Calculated properties

r2SCAN predicts that a sheet of CaZnAsCl has an EA of 3.73 eV.
HLE17 predicts that a substitutional Mn impurity at the Cr site (Mn_Cr) (next to 3 Al and 9 Cr) in alpha-Cr₅Al₈ [R3m, rhombohedral] (1 out of 10) (remark: doubtful) has a DOS near EF (about ±0.4 eV) of 0.539 states/eV per atom, a spin polarisation of the electronic states near the Fermi level of -7.58 %, a net magnetic moment of the simulation cell (spin only) of 24.93 μB and a largest single-site spin moment (m_max) of 3.283 μB.
r2SCAN+rVV10 gives a substitutional Ca impurity at the Na site (Ca_Na) in NaSc₂BiO₆ [R3, rhombohedral] (1 out of 4) (remark: doubtful: the moment doesn't fit the electron count, so bands are partly filled on this k-mesh) a net magnetic moment of the simulation cell (spin only) of 0.847 μB and a largest single-site spin moment (m_max) of 0.050 μB.
LDA predicts that Ga2SbAs [Cmmm] has a volume of 26.7 Å^3/atom.
LDA gives a substitutional Al impurity at the In site (Al_In) (site 1 of 5) in In₅GaAs₄Sb₂ [Pmm2, orthorhombic] (1 out of 10) a calculated electronic gap between occupied and empty levels of 0.000 eV.
MGGAC predicts that the (001) cadmium telluride surface [Pnma, orthorhombic] (7.7 Å thick layer) (remark: doubtful: the cells may differ in a second way, such as a distortion that only some of them made, so their differences needn't come from the stated change) has an EA of 3.72 eV. In the lab, CdTe (F-43m) shows an electron affinity of 4.28 eV (p-type).
HSE06 gives Cd substituting for Pd (next to 6 Al and 7 Pd) in Pd5Al3 [Pbam] (1 in 20) a DOS near EF (about ±0.4 eV) of 0.280 states/eV per atom.
LDA predicts that the (001) Au₂Cu surface [I4/mmm, tetragonal] (11.4 Å thick layer) has a calculated electronic band gap of 0.00 eV.